Compound, Space group, System, Theory, Result
Ca2AgTeO6, P1, "neutral Ag interstitial, 30-atom cell", mBEEF, density of states N(E) averaged over approximately EF ± 0.4 eV 0.211 states/eV per atom
Mg2Zr4In9Pb, P1, far pair, r2SCAN+SOC, density of states N(E) averaged over approximately EF ± 0.4 eV 0.457 states/eV per atom
TaIr3, R-3m, "Nb_Ta defect (site 1 of 2), 1 in 12", r2SCAN meta-GGA, density of states N(E) averaged over approximately EF ± 0.4 eV 0.376 states/eV per atom
Fe5Ge3, P63/mcm, "In_Ge defect, 1 in 12", r2SCAN meta-GGA, density of states N(E) averaged over approximately EF ± 0.4 eV 0.584 states/eV per atom; spin polarization near the Fermi level -47.50 %; max. atomic spin moment ms 3.013 μB